DFT results

At the LC-ωPBE-D3(BJ)/SMD//B3LYP-D4 level, the aqueous cleavage of the Al-O bond of [Al(OH)3-OSi(OH)3]⁻ (a cluster model of a silicate of Al) by H3PO4 (3 further explicit waters, etchant at 1 mol/L, a path on which the metal first binds the new group) (remark: this method missed its lab check; includes the metal's uptake of water; the metal may hold too few waters; forms with a further bridge, which can be much lower, were left out) shows a Gibbs free energy of the product complex relative to the separated reactants at 25 °C of -19.2 kJ mol⁻¹.
According to r2SCAN-D4/SMD//B3LYP-D4, the aqueous cleavage of the Si-Ge bond of SiH(SiH3)2-GeH3 (a cluster model of SiGe) by OH⁻ (3 further explicit waters, etchant at 1 mol/L, associative path) (remark: this method missed its lab check) has a Gibbs free energy of the product complex relative to the separated reactants at 25 °C of -43.9 kJ mol⁻¹.
At the r2SCAN-D4/SMD//B3LYP-D4 level, the aqueous cleavage of the Si-C bond of SiF3-CH3 (a cluster model of a low-k organosilicate) by HF2⁻ (3 further explicit waters, etchant at 1 mol/L, associative path) (remark: this method missed its lab check) shows a Gibbs free energy of the product complex relative to the separated reactants at 25 °C of -100.2 kJ mol⁻¹.
At the ωB97M-V/SMD//B3LYP-D4 level, F⁻-induced rupture of the Si–Si bond in the model silicon cluster Si(OH)3-SiH3 in water with NH4⁺ present (1 M pre-complexed etchant, +3 explicit H2O, associative route) (remark: this method missed its lab check) shows a Gibbs free energy of the product complex relative to the separated reactants at 25 °C of -92.5 kJ mol⁻¹.
At the PBE0-D3(BJ)/SMD//B3LYP-D4 level, the aqueous cleavage of the Si-Si bond of Si(SiH3)F2-SiH3 (a cluster model of silicon) by HF2⁻ (3 further explicit waters, etchant at 1 mol/L, associative path) (remark: this method missed its lab check) shows a Gibbs free energy of the product complex relative to the separated reactants at 25 °C of -111.6 kJ mol⁻¹.
At the LC-ωPBE-D3(BJ)/SMD//B3LYP-D4 level, the aqueous SiF3-OSiH3 + HF + H3O⁺ reaction (Si–O cleavage, SiO2 cluster model) (1 M pre-complexed etchant, +3 explicit H2O, associative route) (remark: this method missed its lab check) shows a Gibbs free energy of the product complex relative to the separated reactants at 25 °C of 32.4 kJ mol⁻¹.
At the ωB97M-V/SMD//B3LYP-D4 level, Si–Si bond cleavage in the silicon cluster model SiH3-SiH3 by HCl in water (extra explicit H2O: 3, etchant: 1 mol/L, preassociated, pathway: direct, no adduct) (remark: this method missed its lab check; a structure keeps a stray imaginary mode) shows a Gibbs free energy of the product complex relative to the separated reactants at 25 °C of -44.2 kJ mol⁻¹.
According to DLPNO-CCSD(T)/CBS//B3LYP-D4 plus ωB97M-V/SMD solvation, the aqueous cleavage of the Si-Si bond of Si(OH)3-SiH3 (a cluster model of silicon) by water (helped by NH3) (3 further explicit waters, etchant at 1 mol/L, associative path) (remark: this method missed its lab check) has a Gibbs free energy of the product complex relative to the separated reactants at 25 °C of -85.3 kJ mol⁻¹.
According to LC-ωPBE-D3(BJ)/SMD//B3LYP-D4, the hydrolytic scission of the Si–N linkage of Si(NH2)3-NH2, a molecular model of silicon nitride, facilitated by 1,2-diaminoethane in aqueous medium (plus 3 explicit H2O, etchant conc. 1 M, proceeding associatively) (remark: this method missed its lab check) has a Gibbs free energy of the product complex relative to the separated reactants at 25 °C of -31.6 kJ mol⁻¹.
According to PBE0-D3(BJ)/SMD//B3LYP-D4, the aqueous cleavage of the Si-C bond of Si(OH)3-CH2SiH3 (a cluster model of SiC or SiCO) by acid hydrolysis with H3O⁺ (3 further explicit waters, etchant at 1 mol/L, dissociative path) (remark: this method missed its lab check; probably too high, as the hydronium must stay beside the bond) has a Gibbs free energy of the product complex relative to the separated reactants at 25 °C of -34.5 kJ mol⁻¹.
At the r2SCAN-D4/SMD//B3LYP-D4 level, HF2⁻-induced Ge–Ge cleavage of GeHF2-GeH3 in water (cluster model for Ge) (plus 3 explicit H2O, etchant conc. 1 M, proceeding associatively) (remark: this method missed its lab check) shows a Gibbs free energy of the product complex relative to the separated reactants at 25 °C of -7.8 kJ mol⁻¹.
According to LC-ωPBE-D3(BJ)/SMD//B3LYP-D4, the splitting of Ge(OH)3-H at the Ge-H bond by F⁻ under aqueous conditions (plus 3 explicit H2O, etchant conc. 1 M, proceeding associatively) (remark: this method missed its lab check) has a Gibbs free energy of the product complex relative to the separated reactants at 25 °C of 7.4 kJ mol⁻¹.
At the LC-ωPBE-D3(BJ)/SMD//B3LYP-D4 level, the aqueous cleavage of the Si-Si bond of SiH-Si under the dimer of a nine-atom cage cut from Si(100) and capped with H (a cluster model of silicon) by OH⁻ (3 further explicit waters, etchant at 1 mol/L, associative path) (remark: this method missed its lab check) shows a Gibbs free energy of the product complex relative to the separated reactants at 25 °C of -51.6 kJ mol⁻¹.
According to r2SCAN-D4/SMD//B3LYP-D4, Sn-O bond breaking by aqueous H2O2 in the Sn(OH)3-OSi(OH)3 cluster model of Sn silicate without splitting the etchant's O-O bond (3 additional explicit H₂O, etchant at 1 mol L⁻¹, path starting with binding of the new group at the metal center) (remark: this method missed its lab check; includes the metal's uptake of water; the metal may hold too few waters; forms with a further bridge, which can be much lower, were left out) has a Gibbs free energy of the product complex relative to the separated reactants at 25 °C of -20.1 kJ mol⁻¹.
According to ωB97M-V/C-PCM//B3LYP-D4, the aqueous cleavage of the Si-F bond of Si(OH)F2-F by acid hydrolysis with H3O⁺ (3 further explicit waters, etchant at 1 mol/L, associative path) (remark: this method missed its lab check; probably too high, as the hydronium must stay beside the bond) has a Gibbs free energy of the product complex relative to the separated reactants at 25 °C of 71.4 kJ mol⁻¹.
At the ωB97M-V/C-PCM//B3LYP-D4 level, the aqueous reaction Si(NH2)2F-NHSiH3 + H2F3⁻ (Si–N scission, SiN_x cluster model) (plus 3 explicit H2O, etchant conc. 1 M, proceeding associatively) (remark: this method missed its lab check) shows a Gibbs free energy of the product complex relative to the separated reactants at 25 °C of -60.7 kJ mol⁻¹.
According to PBE0-D3(BJ)/SMD//B3LYP-D4, the Al–O scission reaction between HCl and a water-solvated aluminum silicate cluster (Al(OH)2(H2O)-OSi(OH)3) (via initial addition of the incoming ligand to the metal, 1 M etchant as a preformed complex, 3 added explicit waters) (remark: this method missed its lab check; includes the metal's uptake of water; the metal may hold too few waters; forms with a further bridge, which can be much lower, were left out) has a Gibbs free energy of the product complex relative to the separated reactants at 25 °C of -15.3 kJ mol⁻¹.
At the ωB97M-V/SMD//B3LYP-D4 level, the aqueous reaction Si(OH)3-N(SiH3)2 + H2F3⁻ (Si–N scission, SiN_x cluster model) (plus 3 explicit H2O, etchant conc. 1 M, proceeding associatively) (remark: this method missed its lab check) shows a Gibbs free energy of the product complex relative to the separated reactants at 25 °C of -26.7 kJ mol⁻¹.
At the ωB97M-V/SMD//B3LYP-D4 level, the Hf–O scission reaction between HF and a water-solvated hafnium silicate cluster (Hf(OH)3-OSi(OH)3) (3 additional explicit H₂O, etchant at 1 mol L⁻¹, path starting with binding of the new group at the metal center) (remark: this method missed its lab check; includes the metal's uptake of water; the metal may hold too few waters; forms with a further bridge, which can be much lower, were left out) shows a Gibbs free energy of the product complex relative to the separated reactants at 25 °C of -70.8 kJ mol⁻¹.
At the LC-ωPBE-D3(BJ)/SMD//B3LYP-D4 level, the aqueous cleavage of the Ga-O bond of [Ga(OH)3-OSi(OH)3]⁻ (a cluster model of a silicate of Ga) by H2O2 (keeping its O-O bond) (3 further explicit waters, etchant at 1 mol/L, a path on which the metal first binds the new group) (remark: this method missed its lab check; includes the metal's uptake of water; the metal may hold too few waters; forms with a further bridge, which can be much lower, were left out) shows a Gibbs free energy of the product complex relative to the separated reactants at 25 °C of 20.2 kJ mol⁻¹.
At the ωB97M-V/C-PCM//B3LYP-D4 level, the aqueous cleavage of the Si-Si bond of SiH2(OH)-Si(SiH3)(GeH3)2 (a cluster model of SiGe) by F⁻ (3 further explicit waters, etchant at 1 mol/L, associative path) (remark: this method missed its lab check) shows a Gibbs free energy of the product complex relative to the separated reactants at 25 °C of -47.8 kJ mol⁻¹.
According to ωB97M-V/C-PCM//B3LYP-D4, the aqueous cleavage of the Si-Si bond of SiH3-SiH3 (a cluster model of silicon) by F⁻ with NH4⁺ (3 further explicit waters, etchant at 1 mol/L, its parts already together, associative path) (remark: this method missed its lab check) has a Gibbs free energy of the product complex relative to the separated reactants at 25 °C of -43.5 kJ mol⁻¹.
According to r2SCAN-D4/SMD//B3LYP-D4, the aqueous cleavage of the Si-Si bond of Si(SiH3)2(OH)-SiH3 (a cluster model of silicon) by OH⁻ with N(CH3)4⁺ (3 further explicit waters, etchant at 1 mol/L, its parts already together, associative path) (remark: this method missed its lab check) has a Gibbs free energy of the product complex relative to the separated reactants at 25 °C of -93.5 kJ mol⁻¹.
At the LC-ωPBE-D3(BJ)/SMD//B3LYP-D4 level, the aqueous cleavage of the Si-O bond of Si(OH)3-OCH3 (a cluster model of deposited SiO2) by HF (plus 3 explicit H2O, etchant conc. 1 M, proceeding associatively) (remark: this method missed its lab check) shows a Gibbs free energy of the product complex relative to the separated reactants at 25 °C of -0.2 kJ mol⁻¹.